Calculated properties

[a collision-limit estimate on r²SCAN-D4//PBE0-D3(BJ)] gas-phase reaction GaH2Me → GaH2 + Me (remark: not checked against measurements): log10 of an upper bound on the high-pressure rate constant in s⁻¹ (200 °C) = -15.0, log10 of an upper bound on the high-pressure rate constant in s⁻¹ (300 °C) = -9.3, log10 of an upper bound on the high-pressure rate constant in s⁻¹ (400 °C) = -5.4
[a collision-limit estimate on ωB97M(2)//PBE0-D3(BJ)] gas-phase reaction La(C5Me5)3 → La(C5Me5)2 + C5Me5 (remark: not checked against measurements; the functionals disagree widely): log10 of an upper bound on the high-pressure rate constant in s⁻¹ (200 °C) = -10.1, log10 of an upper bound on the high-pressure rate constant in s⁻¹ (300 °C) = -4.4, log10 of an upper bound on the high-pressure rate constant in s⁻¹ (400 °C) = -0.3
[a collision-limit estimate on r²SCAN-D4//PBE0-D3(BJ)] gas-phase reaction [LaMe3]2 → 2 LaMe3 (remark: not checked against measurements): log10 of an upper bound on the high-pressure rate constant in s⁻¹ (200 °C) = -4.8, log10 of an upper bound on the high-pressure rate constant in s⁻¹ (300 °C) = -0.6, log10 of an upper bound on the high-pressure rate constant in s⁻¹ (400 °C) = 2.3
[a collision-limit estimate on r²SCAN-D4//PBE0-D3(BJ)] gas-phase reaction Sc(iPr)3 → Sc(iPr)2 + iPr (remark: not checked against measurements): log10 of an upper bound on the high-pressure rate constant in s⁻¹ (300 °C) = -2.5, log10 of an upper bound on the high-pressure rate constant in s⁻¹ (400 °C) = 0.7
[a collision-limit estimate on CCSD(T)//PBE0-D3(BJ)] gas-phase reaction Ti(NCO)(OMe)3 → Ti(OMe)3 + NCO (remark: not checked against measurements): log10 of an upper bound on the high-pressure rate constant in s⁻¹ (200 °C) = -28.0, log10 of an upper bound on the high-pressure rate constant in s⁻¹ (300 °C) = -19.7, log10 of an upper bound on the high-pressure rate constant in s⁻¹ (400 °C) = -13.9
[a collision-limit estimate on ωB97M-V//PBE0-D3(BJ)] gas-phase reaction ZrCpBr3 → ZrCpBr2 + Br (remark: not checked against measurements): log10 of an upper bound on the high-pressure rate constant in s⁻¹ (200 °C) = -24.8, log10 of an upper bound on the high-pressure rate constant in s⁻¹ (300 °C) = -17.5, log10 of an upper bound on the high-pressure rate constant in s⁻¹ (400 °C) = -12.4
[a collision-limit estimate on ωB97M(2)//PBE0-D3(BJ)] gas-phase reaction Co(Me-amd)3 → Co(Me-amd)2 + Me-amd, Me-amd: N,N'-dimethylacetamidinato (remark: not checked against measurements; the functionals disagree widely; far from the other functionals; a ground state's spin is unsure): log10 of an upper bound on the high-pressure rate constant in s⁻¹ (300 °C) = -1.9
[a collision-limit estimate on ωB97M-V//PBE0-D3(BJ)] the gas-phase reaction TiCl3(OSiMe3) → TiCl3 + OSiMe3 (remark: not checked against measurements; unsure, as CCSD(T) disagrees): log10 of an upper bound on the high-pressure rate constant in s⁻¹ (200 °C) = -29.9, log10 of an upper bound on the high-pressure rate constant in s⁻¹ (300 °C) = -21.3, log10 of an upper bound on the high-pressure rate constant in s⁻¹ (400 °C) = -15.3
[a collision-limit estimate on PBE0-D3(BJ)] gas-phase reaction AlMeCl2(NH3) → AlMeCl2 + NH3 (remark: not checked against measurements): log10 of an upper bound on the high-pressure rate constant in s⁻¹ (200 °C) = 2.9, log10 of an upper bound on the high-pressure rate constant in s⁻¹ (300 °C) = 5.4, log10 of an upper bound on the high-pressure rate constant in s⁻¹ (400 °C) = 7.2
[a collision-limit estimate on ωB97M(2)//PBE0-D3(BJ)] gas-phase reaction W(CO)5(NMe3) → W(CO)4(NMe3) + CO (remark: not checked against measurements): log10 of an upper bound on the high-pressure rate constant in s⁻¹ (200 °C) = -0.7, log10 of an upper bound on the high-pressure rate constant in s⁻¹ (300 °C) = 2.6, log10 of an upper bound on the high-pressure rate constant in s⁻¹ (400 °C) = 4.9
[a collision-limit estimate on CCSD(T)//PBE0-D3(BJ)] gas-phase reaction Ir(C5Me5)(CO)2 → Ir(C5Me5)(CO) + CO (remark: not checked against measurements; a ground state's spin is unsure): log10 of an upper bound on the high-pressure rate constant in s⁻¹ (400 °C) = -2.5
[a collision-limit estimate on CCSD(T)//PBE0-D3(BJ)] gas-phase reaction Mg(allyl)2 → Mg(allyl) + allyl (remark: not checked against measurements; the program warned about an electronic state): log10 of an upper bound on the high-pressure rate constant in s⁻¹ (300 °C) = -0.6
[a collision-limit estimate on PBE0-D3(BJ)] gas-phase reaction [YMe3]2 → 2 YMe3 (remark: not checked against measurements): log10 of an upper bound on the high-pressure rate constant in s⁻¹ (200 °C) = -4.4, log10 of an upper bound on the high-pressure rate constant in s⁻¹ (300 °C) = -0.2, log10 of an upper bound on the high-pressure rate constant in s⁻¹ (400 °C) = 2.8
[a collision-limit estimate on PBE0-D3(BJ)] gas-phase reaction HfCpCl3 → HfCl3 + Cp (remark: not checked against measurements): log10 of an upper bound on the high-pressure rate constant in s⁻¹ (200 °C) = -27.3, log10 of an upper bound on the high-pressure rate constant in s⁻¹ (300 °C) = -19.1, log10 of an upper bound on the high-pressure rate constant in s⁻¹ (400 °C) = -13.5
[a collision-limit estimate on PBE0-D3(BJ)] gas-phase reaction Bi(CF3)3 → Bi(CF3)2 + CF3 (remark: not checked against measurements): log10 of an upper bound on the high-pressure rate constant in s⁻¹ (200 °C) = -0.6
[a collision-limit estimate on CCSD(T)//PBE0-D3(BJ)] the gas-phase reaction AlMe2(SiCl3) → AlMe2 + SiCl3 (remark: not checked against measurements): log10 of an upper bound on the high-pressure rate constant in s⁻¹ (200 °C) = -15.9, log10 of an upper bound on the high-pressure rate constant in s⁻¹ (300 °C) = -9.8, log10 of an upper bound on the high-pressure rate constant in s⁻¹ (400 °C) = -5.6
[a collision-limit estimate on CCSD(T)//PBE0-D3(BJ)] gas-phase reaction TaCl4(Me-amd) → TaCl4 + Me-amd, Me-amd: N,N'-dimethylacetamidinato (remark: not checked against measurements; the program warned about an electronic state): log10 of an upper bound on the high-pressure rate constant in s⁻¹ (200 °C) = -23.5, log10 of an upper bound on the high-pressure rate constant in s⁻¹ (300 °C) = -15.9, log10 of an upper bound on the high-pressure rate constant in s⁻¹ (400 °C) = -10.6
[a collision-limit estimate on PBE0-D3(BJ)] the gas-phase reaction Ni(OAc)2 → Ni(OAc) + OAc (remark: not checked against measurements; a ground state's spin is unsure): log10 of an upper bound on the high-pressure rate constant in s⁻¹ (200 °C) = -25.1, log10 of an upper bound on the high-pressure rate constant in s⁻¹ (300 °C) = -17.4, log10 of an upper bound on the high-pressure rate constant in s⁻¹ (400 °C) = -12.0
[a collision-limit estimate on r²SCAN-D4//PBE0-D3(BJ)] gas-phase reaction Hf(OMe)3(SH) → Hf(OMe)3 + SH (remark: not checked against measurements): log10 of an upper bound on the high-pressure rate constant in s⁻¹ (200 °C) = -24.9, log10 of an upper bound on the high-pressure rate constant in s⁻¹ (300 °C) = -17.4, log10 of an upper bound on the high-pressure rate constant in s⁻¹ (400 °C) = -12.1
[a collision-limit estimate on CCSD(T)//PBE0-D3(BJ)] gas-phase reaction MoCl5(NCMe) → MoCl5 + MeCN, NCMe: acetonitrile (remark: not checked against measurements): log10 of an upper bound on the high-pressure rate constant in s⁻¹ (200 °C) = 10.6, log10 of an upper bound on the high-pressure rate constant in s⁻¹ (300 °C) = 11.8, log10 of an upper bound on the high-pressure rate constant in s⁻¹ (400 °C) = 12.6
[a collision-limit estimate on ωB97M-V//PBE0-D3(BJ)] the gas-phase reaction TiF(OMe)3 → Ti(OMe)3 + F (remark: not checked against measurements): log10 of an upper bound on the high-pressure rate constant in s⁻¹ (200 °C) = -42.9, log10 of an upper bound on the high-pressure rate constant in s⁻¹ (300 °C) = -32.3, log10 of an upper bound on the high-pressure rate constant in s⁻¹ (400 °C) = -24.8
[a collision-limit estimate on PBE0-D3(BJ)] gas-phase reaction RuH2(PF3)4 → RuH2(PF3)3 + PF3 (remark: not checked against measurements): log10 of an upper bound on the high-pressure rate constant in s⁻¹ (200 °C) = -1.5, log10 of an upper bound on the high-pressure rate constant in s⁻¹ (300 °C) = 2.1, log10 of an upper bound on the high-pressure rate constant in s⁻¹ (400 °C) = 4.7
[a collision-limit estimate on PBE0-D3(BJ)] gas-phase reaction TaCpCl4 → TaCl4 + Cp (remark: not checked against measurements): log10 of an upper bound on the high-pressure rate constant in s⁻¹ (200 °C) = -9.9, log10 of an upper bound on the high-pressure rate constant in s⁻¹ (300 °C) = -4.7, log10 of an upper bound on the high-pressure rate constant in s⁻¹ (400 °C) = -1.0
[a collision-limit estimate on ωB97M-V//PBE0-D3(BJ)] the gas-phase reaction B(SiCl3)Cl2 → BCl2 + SiCl3 (remark: not checked against measurements): log10 of an upper bound on the high-pressure rate constant in s⁻¹ (200 °C) = -21.8, log10 of an upper bound on the high-pressure rate constant in s⁻¹ (300 °C) = -14.7, log10 of an upper bound on the high-pressure rate constant in s⁻¹ (400 °C) = -9.7
[a collision-limit estimate on ωB97M-V//PBE0-D3(BJ)] gas-phase reaction Sc(C5Me5)3 → Sc(C5Me5)2 + C5Me5 (remark: not checked against measurements): log10 of an upper bound on the high-pressure rate constant in s⁻¹ (200 °C) = 6.9, log10 of an upper bound on the high-pressure rate constant in s⁻¹ (300 °C) = 9.6, log10 of an upper bound on the high-pressure rate constant in s⁻¹ (400 °C) = 11.5
[a collision-limit estimate on CCSD(T)//PBE0-D3(BJ)] the gas-phase reaction CoCp2 → CoCp + Cp (remark: not checked against measurements; a ground state's spin is unsure; a large T1 diagnostic; the program warned about an electronic state): log10 of an upper bound on the high-pressure rate constant in s⁻¹ (200 °C) = -25.4, log10 of an upper bound on the high-pressure rate constant in s⁻¹ (300 °C) = -17.5, log10 of an upper bound on the high-pressure rate constant in s⁻¹ (400 °C) = -11.9
[a collision-limit estimate on r²SCAN-D4//PBE0-D3(BJ)] gas-phase reaction Mg(C5Me5)2 → Mg(C5Me5) + C5Me5 (remark: not checked against measurements): log10 of an upper bound on the high-pressure rate constant in s⁻¹ (200 °C) = -11.6, log10 of an upper bound on the high-pressure rate constant in s⁻¹ (300 °C) = -5.9, log10 of an upper bound on the high-pressure rate constant in s⁻¹ (400 °C) = -2.0
[a collision-limit estimate on CCSD(T)//PBE0-D3(BJ)] gas-phase reaction Ir(C5Me5)(chd) → Ir(C5Me5) + chd, chd: 1,3-cyclohexadiene (remark: not checked against measurements): log10 of an upper bound on the high-pressure rate constant in s⁻¹ (200 °C) = -29.6, log10 of an upper bound on the high-pressure rate constant in s⁻¹ (300 °C) = -20.8, log10 of an upper bound on the high-pressure rate constant in s⁻¹ (400 °C) = -14.6
[a collision-limit estimate on PBE0-D3(BJ)] gas-phase reaction LaCp2Cl → LaCp2 + Cl (remark: not checked against measurements): log10 of an upper bound on the high-pressure rate constant in s⁻¹ (200 °C) = -40.4, log10 of an upper bound on the high-pressure rate constant in s⁻¹ (300 °C) = -30.4, log10 of an upper bound on the high-pressure rate constant in s⁻¹ (400 °C) = -23.4
[a collision-limit estimate on CCSD(T)//PBE0-D3(BJ)] gas-phase reaction Ni(PF3)3 → Ni(PF3)2 + PF3 (remark: not checked against measurements): log10 of an upper bound on the high-pressure rate constant in s⁻¹ (200 °C) = 1.7, log10 of an upper bound on the high-pressure rate constant in s⁻¹ (300 °C) = 4.7, log10 of an upper bound on the high-pressure rate constant in s⁻¹ (400 °C) = 6.8
[a collision-limit estimate on PBE0-D3(BJ)] gas-phase reaction [InMe2(OAc)]2 → 2 InMe2(OAc) (remark: not checked against measurements; at the collision or kT/h limit): log10 of an upper bound on the high-pressure rate constant in s⁻¹ (400 °C) = 13.1